{"compound": "A15 V3Pd", "space_group": "Pm-3n", "system": "Fe substituting for Pd, 1 in 8", "method": "r2SCAN", "density of states within about 0.4 eV of the Fermi level [states/eV per atom]": 1.189}